compound  space group  case  theory  remark  result
L12 Pt3Ti  Pm-3m, no. 221  Pt–Ti antisite pair, charge: 0  r2SCAN  -  ΔE for site exchange of a nearby atom pair 1.75 eV
La6BO6N3  Cmcm  (100) surface, ending in La6BO6N3 over La6BO6N3  r2SCAN  -  E_SS − E_V (filled surface states) 0.45 eV; offset of the empty surface band minimum below the bulk CBM 0.13 eV; mean in-plane tensile surface stress -0.1 N/m
Pd4BaB  Pnma, no. 62  (100) facet, terminated by Pd over PdB  r2SCAN  -  work function Φ 3.39 eV
AlGaBaTe4  P4/nbm, no. 125  (100) facet, terminated by 2 Te over BaGaAl, from the bulk band edges  r2SCAN+rVV10  -  ionization potential 5.63 eV
OsV  Pm-3m, no. 221  (111) facet, terminated by Os over V and, on the other side, terminated by V over Os  r2SCAN  -  average surface energy of the two slab faces 3.21 J/m2; mean direction-averaged surface stress (tensile positive) 2.2 N/m
AgP2  P21/c  (10-1) surface, ending in Ag over P, from the bulk band edges  r2SCAN  -  ionization potential 4.70 eV
V3La5O7S6  Pmmn, no. 59  (011) facet, terminated by LaOS over O  r2SCAN  -  mean in-plane tensile surface stress 0.5 N/m
L10 PtFe  P4/mmm, no. 123  (101) facet, terminated by PtFe over PtFe  r2SCAN  -  work function Φ 4.74 eV
C17H15N3O4S  P-1, no. 2  fluorine replacing oxygen (FO), chemical potentials from equilibrium with the compound's decomposition products, position 2i, (x, y, z) = (0.48, 0.56, 0.74)  r2SCAN+rVV10 with HSE06 band edges  -  defect formation energy at mid-gap 1.50 eV
C40 MoSi2  -  antimony replacing silicon (SbSi), in the growth environment that most promotes this defect  r2SCAN with HSE06 band edges  -  ΔE_f(q = +1) with the Fermi energy at the VBM 2.24 eV; ΔE_f(q = 0) with the Fermi energy at the VBM 2.78 eV
MgO  Fm-3m  Ga on Mg's site next to Na on Mg's site  HSE06  -  association energy (energy cost of separating the pair) for E_F at the VBM 0.17 eV; association energy (energy cost of separating the pair) for E_F at midgap 0.45 eV; association energy (energy cost of separating the pair) for E_F at the CBM -0.29 eV; association energy (energy cost of separating the pair) for neutral pair from neutral constituents 6.08 eV
DyFeC2  Amm2  dilute Ti solute  r2SCAN  it replaces Fe; 4f moments left out  ΔH_soln (at solute saturation) 1.97 eV; volume change ΔV 7.3 Å³ per solute atom; magnetic moment of the solute atom 0.2 μB